Ge(111) with one F bonded to every outermost Ge atom, etch step Br2(g) → Br (on a further Ge) + Br (on the site's own Ge), with the surface's Ge-Ge and Ge-Ge (the named bond) parted (the first reaction of Br2 near the Ge-Ge back bond of (*Ge)2GeF2; once the site has reacted with 1 F2), in-plane supercell area: 1.25 nm2 by HSE06-D3(BJ)//r2SCAN+rVV10 (remark: not checked against measurements; an adsorbed atom starts beneath the surface) => adsorption energy of the reactant in the initial state, negative when bound -0.29 eV, reaction energy ΔE_r from the isolated reactants to the product -0.61 eV
otherwise H-covered Si(001)-2×1, reaction GeH3Cl(g) → GeH3* + Cl* (dissociative adsorption) at neighbouring atoms of two dimers in one row (bare Si and bare Si), 2.36 nm² cell by rev-vdW-DF2//r2SCAN+rVV10 (remark: not checked against measurements) => ΔE_ads before reaction (negative if bound) -0.62 eV, overall reaction energy, from the separated reactants to the product -2.92 eV
α-cristobalite SiO₂(101) surface with 4.9 single silanol groups/nm², reaction O-H* + Ge(OMe)4 → O-Ge(OMe)3* + MeOH (first ligand exchange), computational cell spanning 1.63 nm^2 by HSE06-D3(BJ)//r2SCAN+rVV10 (remark: not checked against measurements) => pre-reaction adsorption energy (negative = energetically favorable) -1.20 eV, E(separated products) − E(separated reactants) -0.84 eV, reaction energy from separated reactants to separated products at the most favorable site found -0.92 eV, ΔE (separated reactants → adsorbed products, before desorption) -1.41 eV, volatile by-product desorption energy 0.57 eV
β-Si₃N₄(0001) with F and NH coverages of 6.0 and 6.0 nm⁻², respectively, etch step (*N)2SiF2 + Cl(g) → (*N)SiClF2 + *N• (Cl• breaking the Si-N back bond, from the Si side; once the site has reacted with 1 HF; the site also has a dative bond to *NH2), in-plane supercell area: 1.50 nm2 by rev-vdW-DF2//r2SCAN+rVV10 (remark: not checked against measurements; the gas has taken charge in one state, which semilocal DFT tends to put too low; without the halogen atom's spin-orbit coupling) => adsorption energy of the reactant in the initial state, negative when bound -0.70 eV